First-principles data

One impact of a neutral 25 eV Ar atom on initially bare W(110) after adding 14.2 F per nm² (incident along the normal, aimed at a point 0.1 Å from the middle of the widest gap between the top atoms, on a line that passes 1.92 Å from F 1.6 Å above the top and 1.74 Å from F 1.2 Å above the top, slab at 0 K, depths below the host's highest atom, negative above it) was studied in r²SCAN molecular dynamics (remark: one trajectory, not a mean), where its projectile kinetic energy at 1.2 fs equals 25.01 eV, its projectile kinetic energy at 7.1 fs equals 24.88 eV, its projectile kinetic energy at 13 fs equals 23.92 eV, its projectile kinetic energy at 19 fs equals 20.73 eV, its projectile kinetic energy at 26.8 fs equals 13.07 eV and its projectile kinetic energy at 32.8 fs equals 3.03 eV.

One impact of a neutral 25 eV H atom on reconstructed F-terminated amorphous Al$_2$O$_3$ (incidence along the surface normal, impact parameter 1.32 Å with respect to F at height 0.7 Å and 1.45 Å with respect to Al at depth 0.5 Å, surface temperature 0 K, depth counted downward from the top host atom) was studied in r²SCAN molecular dynamics (remark: one trajectory, not a mean; a learned potential made the glass), where its projectile kinetic energy at 5.7 fs equals 21.08 eV, its projectile kinetic energy at 6.5 fs equals 11.97 eV, its projectile kinetic energy at 10.3 fs equals 18.32 eV, its projectile kinetic energy at 13.4 fs equals 21.06 eV, its projectile kinetic energy at 16.4 fs equals 21.34 eV and its projectile kinetic energy at 20.3 fs equals 21.81 eV.

One impact of a neutral 15 eV Ar atom on free sheet of graphene (at normal incidence, aiming point 0.1 Å from the center of the largest gap between surface atoms, line of incidence 1.32 and 1.36 Å from two surface C atoms, substrate at 0 K, depths relative to the highest substrate atom, positive into the substrate) was studied in r²SCAN molecular dynamics (remark: one trajectory, not a mean), where its projectile kinetic energy at 1.3 fs equals 15.02 eV, its projectile kinetic energy at 9 fs equals 14.59 eV, its projectile kinetic energy at 16.9 fs equals 11.49 eV, its projectile kinetic energy at 27.4 fs equals 2.18 eV, its projectile kinetic energy at 32.5 fs equals 0.19 eV and its projectile kinetic energy at 63.7 fs equals 1.48 eV.

Within r²SCAN molecular dynamics, one impact of a neutral 50 eV Kr atom on pristine ($\bar{1}$11) facet of m-HfO$_2$ (normally incident, aimed 0.80 Å from O at depth 1.2 Å and 1.59 Å from Hf at depth 1.2 Å, substrate temperature 0 K, depths relative to the highest substrate atom, negative above it) (remark: one trajectory, not a mean) is found to have a projectile kinetic energy at 1.2 fs of 50.04 eV, a projectile kinetic energy at 7.3 fs of 50.06 eV, a projectile kinetic energy at 13.3 fs of 49.86 eV, a projectile kinetic energy at 19.4 fs of 48.38 eV, a projectile kinetic energy at 25.7 fs of 41.50 eV and a projectile kinetic energy at 33 fs of 24.75 eV.

Within r²SCAN molecular dynamics, one impact of a neutral 15 eV Ar atom on initially bare Si(100), with buckled dimers (p(2×2)), after adding 13.5 F per nm² (incident along the normal, aimed at a point 0.1 Å from the highest atom, which is F, on a line that passes 0.10 Å from F 1.0 Å above the top and 1.01 Å from Si 0.2 Å below the top, slab at 0 K, at the moment of the greatest force on the projectile) (remark: the total energy wasn't well conserved; one trajectory, not a mean) is found to have a kinetic energy of the projectile of 6.22 eV.

One impact of a neutral 5 eV Cl atom on amorphous SiO2 with 1.4 free OH per nm² (incident along the normal, aimed at a point 0.1 Å from the highest Si atom, on a line that passes 1.28 Å from O at the top and 1.96 Å from H 0.1 Å above the top, slab at 0 K, depths below the host's highest atom, negative above it) was studied in r²SCAN molecular dynamics (remark: the total energy wasn't well conserved; one trajectory, not a mean; a learned potential made the glass), where its projectile kinetic energy at 118.3 fs equals 0.39 eV, its projectile kinetic energy at 158.6 fs equals 0.20 eV, its projectile kinetic energy at 239.6 fs equals 0.34 eV, its projectile kinetic energy at 280.1 fs equals 0.37 eV, its projectile kinetic energy at 320.6 fs equals 0.30 eV and its projectile kinetic energy at 401.6 fs equals 0.19 eV.

One impact of a neutral 25 eV H atom on clean TiN(100) surface (perpendicular impact, aimed 1.08 Å laterally from a surface N at the very top and 1.12 Å from a Ti atom 0.2 Å beneath the top, 0 K slab, at the instant of greatest force on the projectile) was studied in r²SCAN molecular dynamics (remark: the total energy wasn't well conserved; one trajectory, not a mean; leaves out the loss to the electrons, which may be larger), where its kinetic energy of the projectile equals 2.13 eV.

Within r²SCAN molecular dynamics, one impact of a neutral 25 eV Ar atom on clean (110)-oriented molybdenum surface (0° off normal, aimed 0.1 Å from the uppermost Mo, initial line of flight 0.10 Å from top Mo and 1.47 Å from Mo at depth 2.1 Å, T$_{sub}$ = 0 K, depth w.r.t. the uppermost host atom (+ below, − above)) (remark: one trajectory, not a mean) is found to have a projectile kinetic energy at 1.2 fs of 25.03 eV, a projectile kinetic energy at 7.1 fs of 25.03 eV, a projectile kinetic energy at 13 fs of 24.91 eV, a projectile kinetic energy at 19 fs of 23.77 eV, a projectile kinetic energy at 25.5 fs of 11.45 eV and a projectile kinetic energy at 28.5 fs of 2.02 eV.

One impact of a neutral 25 eV Ar atom on β-Si$_3$N$_4$(0001) with Si–H and NH densities of 6.0 and 6.0 nm⁻² (incidence along the surface normal, impact parameter 0.10 Å with respect to H at height 0.6 Å and 0.53 Å with respect to N at depth 0.2 Å, surface temperature 0 K, depth counted downward from the top host atom) was studied in r²SCAN molecular dynamics (remark: one trajectory, not a mean), where its projectile kinetic energy at 42.2 fs equals 2.98 eV, its projectile kinetic energy at 63.5 fs equals 1.04 eV, its projectile kinetic energy at 101.6 fs equals 2.98 eV, its projectile kinetic energy at 130.4 fs equals 4.10 eV, its projectile kinetic energy at 143.7 fs equals 4.30 eV and its projectile kinetic energy at 170.3 fs equals 4.38 eV.